Simulation summary

Si₂H₆ adsorbate on delta-Ni₂Si(100) indexed with b < a < c, Ni termination, precovered with Si at 13.4 nm⁻², surface cell area 1.05 nm² by r²SCAN+rVV10//rev-vdW-DF2 (remark: the same calculation in rev-vdW-DF2 missed its lab check on clean surfaces) → energy of adsorption (negative = exothermic) -0.44 eV
cyclo[CH₂CH₂CH₂CH₂CH₂] on the Si/Ti-terminated C54 TiSi₂(131) surface (a < b < c setting) by r²SCAN+rVV10//rev-vdW-DF2 (remark: the same calculation in rev-vdW-DF2 missed its lab check) → energy of adsorption (negative = exothermic) -0.85 eV, ΔE_f [CH₄(g)/H₂(g) reference] 3.07 eV
CH₃ on Co/Si-terminated CoSi(100) with 8.5 preadsorbed Cl atoms/nm², surface cell area 1.17 nm² by r²SCAN+rVV10//rev-vdW-DF2 (remark: the same calculation in rev-vdW-DF2 missed its lab check on clean surfaces; the surface itself rearranges; the slab's lower magnetic state isn't used) → energy of adsorption (negative = exothermic) -1.08 eV, adsorption energy difference from the bare surface (positive if weaker) 1.19 eV
Ru(dmbd)(CO)3 adsorbed on Ru(0001) precovered with 7.5 CO per nm², 1.59 nm² cell, dmbd: 2,3-dimethylbutadiene by r²SCAN+rVV10//rev-vdW-DF2 (remark: the same calculation in rev-vdW-DF2 missed its lab check on clean surfaces) → energy of adsorption (negative = exothermic) -3.93 eV
SiH₃CH₃ on Si-terminated CoSi₂(111) with 1.8 preadsorbed PF₃ per nm², surface cell area 1.12 nm² by RPBE//rev-vdW-DF2 (remark: the same calculation in rev-vdW-DF2 missed its lab check on clean surfaces) → energy of adsorption (negative = exothermic) 0.14 eV, adsorption energy difference from the bare surface (positive if weaker) 0.00 eV
C₂H₄ adsorbed on amine-functionalized monoclinic HfO₂(001) with bridging NH₂ and bridging OH at 3.8 and 3.8 per nm², respectively, associative (non-dissociative) adsorption at 0.95 nm⁻² by r²SCAN+rVV10 (remark: not checked against measurements; the surface is metastable, as it has a lower form) → adsorption energy, defined as E(adsorbate/surface) − E(surface) − E(free adsorbate) -0.37 eV
pyridine adsorbed on hydroxylated monoclinic ZrO2(-111), with 2.3 terminal OH, 2.3 bridging OH and 2.3 H2O per nm², coverage 0.75 per nm², intact by ωB97M-V//r²SCAN+rVV10 (remark: not checked against measurements) → adsorption energy, defined as E(adsorbate/surface) − E(surface) − E(free adsorbate) -1.40 eV
H₂O* on Rh(211) at an EtCp precoverage of 1.7 nm⁻², surface cell area 1.78 nm² by r²SCAN+rVV10//rev-vdW-DF2 (remark: the same calculation in rev-vdW-DF2 missed its lab check on clean surfaces; the slab's lower magnetic state isn't used) → energy of adsorption (negative = exothermic) -0.73 eV
AlH3(N(CH3)3) adsorbed on Al/Rh-terminated RhAl(110) precovered with 15.8 Al per nm², surface cell area 1.01 nm² by r²SCAN+rVV10//rev-vdW-DF2 (remark: the same calculation in rev-vdW-DF2 missed its lab check on clean surfaces; the surface itself rearranges; an adsorbed state may be short-lived) → energy of adsorption (negative = exothermic) -1.19 eV
HCOOH adsorbed on the clean Ti(0001) surface, associative (non-dissociative) adsorption at 0.84 nm⁻² by vdW-DF2 (remark: the same calculation in r2SCAN+rVV10 missed its lab check; at best metastable, as a reacted form is lower in r2SCAN+rVV10) → adsorption energy, defined as E(adsorbate/surface) − E(surface) − E(free adsorbate) -2.56 eV
HCOOH adsorbed on bare bixbyite In2O3(111), coverage 0.56 per nm², intact by ωB97M-V//r²SCAN+rVV10 (remark: at best metastable, as a reacted form is lower in r2SCAN+rVV10; a bond of the surface opens) → adsorption energy, defined as E(adsorbate/surface) − E(surface) − E(free adsorbate) -1.21 eV
atomic I adsorbed on Si-terminated Mo3Si(110) precovered with 5.9 I per nm², 1.35 nm² cell by r²SCAN+rVV10//rev-vdW-DF2 (remark: the same calculation in rev-vdW-DF2 missed its lab check on clean surfaces) → energy of adsorption (negative = exothermic) -1.22 eV, adsorption energy difference from the bare surface (positive if weaker) 1.33 eV
H₂O_ad on the iridium (211) facet already bearing Cp ligands at a surface density of 1.6 nm⁻², surface cell area 1.82 nm² by RPBE//rev-vdW-DF2 (remark: the same calculation in rev-vdW-DF2 missed its lab check on clean surfaces) → energy of adsorption (negative = exothermic) -0.17 eV
AlH3(N(CH3)3) adsorbed on Al-terminated θ-CuAl2(001) precovered with 1.1 hfac per nm², 1.83 nm² cell, hfac: hexafluoroacetylacetonate by RPBE//rev-vdW-DF2 (remark: the same calculation in rev-vdW-DF2 missed its lab check on clean surfaces) → energy of adsorption (negative = exothermic) -1.01 eV
CH₃ on ethylbenzene-modified Mo(321) (1.2 ethylbenzene molecules nm⁻²), 1.67 nm² cell, PhEt: ethylbenzene by RPBE//rev-vdW-DF2 (remark: the same calculation in rev-vdW-DF2 missed its lab check on clean surfaces) → energy of adsorption (negative = exothermic) -2.31 eV
H₂* on Si-terminated tetragonal WSi₂(112) with O* preadsorbed at 12.1 nm⁻², surface cell area 1.24 nm² by RPBE//rev-vdW-DF2 (remark: the same calculation in rev-vdW-DF2 missed its lab check on clean surfaces; the surface itself rearranges; may include a further rebuilding of the surface) → energy of adsorption (negative = exothermic) 0.02 eV, adsorption energy difference from the bare surface (positive if weaker) 0.01 eV
aniline adsorbed on bare anatase TiO2(001), coverage 0.78 per nm², intact by RPBE-D3//r²SCAN+rVV10 (remark: the real surface's reconstruction is left out; the surface is metastable, as it has a lower form; a bond of the surface opens) → adsorption energy, defined as E(adsorbate/surface) − E(surface) − E(free adsorbate) -1.76 eV
B₂H₆ adsorbed on the clean β-Si₃N₄(0001) surface, associative (non-dissociative) adsorption at 0.67 nm⁻² by ωB97M-V//r²SCAN+rVV10 (remark: not checked against measurements; the surface is metastable, as it has a lower form; at best metastable, as a reacted form is lower in r2SCAN+rVV10) → adsorption energy, defined as E(adsorbate/surface) − E(surface) − E(free adsorbate) -0.79 eV
Ru(acac)3 adsorbed on Al-terminated RuAl(100) precovered with 4.3 C2H5 per nm², 1.61 nm² cell, acac: acetylacetonate by r²SCAN+rVV10//rev-vdW-DF2 (remark: the same calculation in rev-vdW-DF2 missed its lab check on clean surfaces) → energy of adsorption (negative = exothermic) -0.98 eV, adsorption energy difference from the bare surface (positive if weaker) 2.44 eV
SiH3N(CH3)2 adsorbed on Si-terminated PtSi(011) (axes b < a < c) precovered with 3.8 CH2CHCH2 per nm², surface cell area 1.58 nm² by RPBE//rev-vdW-DF2 (remark: the same calculation in rev-vdW-DF2 missed its lab check on clean surfaces) → energy of adsorption (negative = exothermic) 0.26 eV
SiH2(NHtBu)2 adsorbed on bare Si0.5Ge0.5(100), with buckled dimers (p(2×2)), associative (non-dissociative) adsorption at 0.41 nm⁻² by r²SCAN+rVV10 (remark: this method missed its lab check; one random arrangement of the alloy; at best metastable, as a reacted form is lower in r2SCAN+rVV10) → adsorption energy, defined as E(adsorbate/surface) − E(surface) − E(free adsorbate) -1.60 eV
SiH₂Cl₂ adsorbed on the clean m-WO₃(001) surface, associative (non-dissociative) adsorption at 0.92 nm⁻² by r²SCAN+rVV10 (remark: not checked against measurements; at best metastable, as a reacted form is lower in r2SCAN+rVV10) → adsorption energy, defined as E(adsorbate/surface) − E(surface) − E(free adsorbate) -0.62 eV
H₂O₂ on GaN(0001) with 75% of top Ga sites capped by NH₂ and 25% by NH₃, associative (non-dissociative) adsorption at 0.95 nm⁻² by RPBE-D3//r²SCAN+rVV10 (remark: not checked against measurements; the slab has an unscreened polarization field) → adsorption energy, defined as E(adsorbate/surface) − E(surface) − E(free adsorbate) -0.42 eV
Sn(NMe2)4 adsorbed on a free monolayer of WS2, coverage 0.72 per nm², intact by rev-vdW-DF2//r²SCAN+rVV10 (remark: not checked against measurements) → adsorption energy, defined as E(adsorbate/surface) − E(surface) − E(free adsorbate) -0.70 eV
CH₂CCHC(CH₂)OH/NiSi(010) (Ni/Si-terminated, axis convention b < a < c) by rev-vdW-DF2 (remark: this method missed its lab check) → energy of adsorption (negative = exothermic) -3.44 eV, formation energy w.r.t. CH₄(g) + H₂O(g) + H₂(g) 4.32 eV
NbBr₅* on Si-terminated NbSi₂(101̄2) precovered with 13.7 Si*/nm², surface cell area 1.53 nm² by rev-vdW-DF2 (remark: this method missed its lab check on clean surfaces; the surface itself rearranges; the layer has a lower arrangement that the search missed) → energy of adsorption (negative = exothermic) -1.95 eV
HiPr-amd adsorbed on Al/Cu-terminated η2-CuAl(001) (axes b < c < a), HiPr-amd: N,N'-diisopropylacetamidine by r²SCAN+rVV10//rev-vdW-DF2 (remark: the same calculation in rev-vdW-DF2 missed its lab check) → energy of adsorption (negative = exothermic) -2.04 eV, formation energy w.r.t. CH₄(g) + NH₃(g) + H₂(g) 5.56 eV
Al(acac)Cl₂ on the Al-terminated NiAl(100) slab, acac: acetylacetonate by RPBE//rev-vdW-DF2 (remark: the same calculation in rev-vdW-DF2 missed its lab check; an adsorbate has partly split) → energy of adsorption (negative = exothermic) -1.57 eV, formation energy with Al(s), CH₄(g), H₂O(g), HCl(g) and H₂(g) as reference species 0.67 eV
HNMe2 adsorbed on α-cristobalite SiO2(101) with 4.9 Si-H per nm², coverage 0.61 per nm², intact by RPBE-D3//r²SCAN+rVV10 (remark: not checked against measurements) → adsorption energy, defined as E(adsorbate/surface) − E(surface) − E(free adsorbate) -0.33 eV
SiH3N(CH3)2 adsorbed on Si-terminated IrSi(011) (axes b < a < c) precovered with 3.8 N(CH3)2 per nm², 1.57 nm² cell by optB88-vdW//rev-vdW-DF2 (remark: the same calculation in rev-vdW-DF2 missed its lab check on clean surfaces; the layer rearranges into a higher form than its reference, and a lower one may exist; it may split as it lands) → energy of adsorption (negative = exothermic) -0.61 eV
acetic acid adsorbed on AlN(0001), with OH on three in four of the top Al atoms and H2O on the rest, associative (non-dissociative) adsorption at 1.00 nm⁻² by rev-vdW-DF2//r²SCAN+rVV10 (remark: not checked against measurements; the slab has an unscreened polarization field; the surface is metastable, as it has a lower form; at best metastable, as a reacted form is lower in r2SCAN+rVV10) → adsorption energy, defined as E(adsorbate/surface) − E(surface) − E(free adsorbate) -0.85 eV
HBr* on Si-terminated tetragonal MoSi₂(112) with Br* preadsorbed at 6.5 nm⁻², surface cell area 1.24 nm² by RPBE//rev-vdW-DF2 (remark: the same calculation in rev-vdW-DF2 missed its lab check on clean surfaces; the surface itself rearranges; the layer has a lower arrangement that the search missed) → energy of adsorption (negative = exothermic) 0.05 eV, adsorption energy difference from the bare surface (positive if weaker) 0.03 eV